Simulation summary

At the GGA-PBE level, Mn$_{3}$Sn in I4/mmm shows an electronic density of states near the Fermi level (within about 0.2 eV) of 0.604 states/eV per atom, an avg. Fermi velocity v$_{F}$ of 2.623 10⁵ m/s, an electron spin polarization in an energy window around E$_{F}$ of -67.21 % and a maximum spin magnetic moment on a single atom of 3.267 Bohr magnetons. Experiment gives Mn3Sn (phase not stated) an ordered moment of 3 μB (for Mn, approximate, non-collinear 120 degree order).